GW (G0W0@r2SCAN) gives BeZn3S4 [P-4m2] a theoretical smallest direct gap of 4.168 eV.

optB86b-vdW predicts that ZrTi2SSe5 [Cm] has a density of states within about 0.4 eV of the Fermi level of 0.323 states/eV per atom.

HSE predicts that AlBN2 [Cm] ((100) in-plane biaxial strain of -0.5%) has a theoretical smallest direct gap of 4.922 eV.

GGA-PBEsol predicts that AuCd-type MoIr ((001) in-plane biaxial strain of +1%) (remark: without LO-TO splitting) has a highest zone-center phonon of 224 cm⁻¹.